crystal  symmetry  case  method  result
Sn₂AlYMg  No. 156  in the unit cell of MgYAlGe₂  vdW-DF3-opt1  DOS near E_F (about ±0.2 eV) 0.189 states/eV per atom
ordered Sr₀.₅Ca₀.₅Rh₂Sn₂  No. 65  +1.5% [001] uniaxial strain  HSE12s  DOS near E_F (about ±0.2 eV) 0.300 states/eV per atom; strain energy per atom 2.056 meV/atom; uniaxial stress σ (positive in tension) 1.888 GPa
Cu₃Si₂  No. 166  -  AM05  DOS near E_F (about ±0.2 eV) 0.259 states/eV per atom
ScZrRuCu  P4mm  -  r2SCAN meta-GGA  DOS near E_F (about ±0.2 eV) 0.689 states/eV per atom; unscreened plasma energy averaged over polarisation directions 4.827 eV; free-carrier plasma energy in the ab plane 4.615 eV; Drude plasma energy ħω_p along the c axis 5.223 eV; ρ × λ (directional average) 10.36 10⁻¹⁶ Ω m²; product of resistivity and electron mean free path in the ab plane 11.10 10⁻¹⁶ Ω m²